First-principles data

* Ba2MgAu intermetallic (P3m1): DFT-r2SCAN (remark: doubtful) average electron speed at the Fermi level 2.415 10⁵ m/s